Simulation summary

- Cu2GaAlS4 (I-4), Hg substituting for Al, 1 in 4: PBE+D3(BJ) (remark: doubtful: it includes the strain energy of another functional's geometry) substitutional energy 2.95 eV
- Pb4SSeTe2 (C2/m), (010) surface, 4.4 Å film: PET-OMAD-S (machine-learned potential) surface energy per unit area 0.25 J m-2
- cubic InTe(001) slab (Fm-3m), thickness t = 9.4 Å: PET-OMat-S (machine-learned potential) surface energy per unit area 0.16 J m-2
- triclinic Ba3SrMo4O16 (P1), neutral oxygen vacancy (site 7 of 16), calculated in a cell of 24 atoms: AM05 calculated maximum gap around the Fermi energy 2.567 eV, calculated highest occupied to lowest unoccupied eigenvalue gap 1.242 eV
- orthorhombic MgCuO2(100) slab (Pmn21), thickness t = 8.3 Å: SevenNet-0 (machine-learned potential) surface energy per unit area 0.92 J m-2
- orthorhombic K3Cl2Br(001) slab (Immm), thickness t = 20.7 Å: PBE0@PBE calculated bandgap 6.20 eV
- monoclinic Hf2ZrTi2N5 (C2/m): r²SCAN+SOC electronic density of states near the Fermi level (within about 0.4 eV) 0.377 states/eV per atom
- orthorhombic CaCl2 (Pnnm): r²SCAN+D3(BJ) (remark: doubtful: it includes the strain energy of another functional's geometry) formation energy per atom -2.78 eV per atom; vs experiment: formation enthalpy = -796 kJ/mol, or -2.75 eV/atom (CaCl2 type)
- high-temperature clinoenstatite (MgSiO3) (C2/c), (001) surface, 7.4 Å film: DFT-PBEsol ionisation energy 5.93 eV
- cubic TeS3 (Im-3m), substitutional iodine on the tellurium site, 1 out of 8: DFT-PBE lattice constant a 5.541 Å, average distance from the dopant site to its 6 nearest neighbors 2.964 Å, per-atom volume change ΔV/V_0 1.755 %
- Pd: DFT (LDA) (remark: doubtful) electronic density of states near the Fermi level (within about 0.4 eV) 1.676 states/eV per atom
- monoclinic CdZn3SO3 (Pm): DFT-PBEsol average distance from O to its 4 nearest neighbors 2.050 Å, average distance from S to its 4 nearest neighbors 2.351 Å
- rhombohedral LaScBiAlO6 (R3): DFT-PBE (remark: doubtful: the cell and its end members may not have kept one structure) excess enthalpy over a mechanical mixture of R3 Sc2BiAlO6 and R3 La2BiAlO6 43.72 meV atom⁻¹
- monoclinic TaW2Si6 (C2/m), substitutional hafnium on the tungsten site, 1 out of 6: DFT-PBE electronic density of states near the Fermi level (within about 0.4 eV) 0.247 states/eV per atom
- Pb2TeSe, sheet: rev-vdW-DF2 ionisation energy 4.48 eV
- Ta2NbN3 (P-62c), Hf substituting for Ta (6-fold site), 1 in 12: DFT-r2SCAN substitutional energy -1.34 eV